DFT results

| Crystal | Space group | System | Theory | Remark | Workfunction [eV] |
|---|---|---|---|---|---|
| Cr₂SbBr₂I | Pmm2 | sheet, number of layers: 1 | r²SCAN | doubtful | 5.52 |